cleavage of free SeOCl⁺ into SeCl and O with the charge retained on the O fragment by ωB97M-V//ωB97X-D3(BJ) (remark: not checked against measurements) => dissociation energy at 0 K 8.06 eV
low-density a-InGaZnO4 (ρ = 5.53 g/cm³), In atom (with a share of the trapped electrons; neighbours O at 2.06 and 2.14 Å; nearest metal Zn at 2.56 Å; 2.48 Å from the defect) at an O vacancy holding one H (charge -1; as H on metal; the missing O was bonded to 2 In and 1 Ga; nearest metals Ga at 2.0 Å, In at 2.6 Å, In at 2.9 Å, Ga at 2.9 Å and Zn at 3.3 Å) by DFT-r2SCAN (remark: a learned potential made the glass; metals trap two of the electrons, and in HSE06 such forms are almost never as stable as charge +1) => gain of s electrons in the atom's sphere (relative to the same atom without the defect) 0.29